Calculated properties

compound & space group & functional & result & expt. \\
\hline
Au$_{2}$TeI$_{6}$ & C2/c & r2SCAN+rVV10 & density 6.10 g/cm³; energy above competing phases 51 meV/atom; cohesive energy 2.13 eV/atom & - \\
NiAu2GeO4 & P2/m & r2SCAN+U & density 10.26 g/cm³; energy above competing phases 22 meV/atom & - \\
marcasite FeTe2 & Pnnm & r2SCAN & density 8.12 g/cm³; energy above competing phases 25 meV/atom; cohesive energy 3.13 eV/atom & density 8.094 g/cm³ (300 K), cohesive energy 3.02 eV per atom (atomization enthalpy at 298 K, from formation enthalpy) \\
MgSb$_{2}$Te$_{4}$ & R$\bar{3}$m & r2SCAN+D4 & density 5.82 g/cm³; energy above competing phases 23 meV/atom & - \\
In$_{3}$Se$_{4}$ & R$\bar{3}$m & optB86b-vdW & density 6.16 g/cm³; energy above competing phases -14 meV/atom; states at Fermi level 0.16 per eV per atom & - \\
FeCo$_{3}$Be$_{4}$ & Im$\bar{3}$m & r2SCAN & density 6.35 g/cm³; energy above competing phases 83 meV/atom; cohesive energy 4.39 eV/atom; states at Fermi level 0.52 per eV per atom & - \\
YAuTe$_{2}$ & P$\bar{4}$2$_{1}$m & r2SCAN & density 7.77 g/cm³; energy above competing phases 62 meV/atom; cohesive energy 4.04 eV/atom & - \\
CuCa2TeO6 & P-1 & r2SCAN+U & density 5.14 g/cm³; energy above competing phases 12 meV/atom & - \\